Calculated properties

a (11-20)-oriented PbCdTe2 surface in R-3m, No. 166 (6.6 Å film) was studied in DFT-PBEsol, where its CBM depth below vacuum equals 4.6 eV.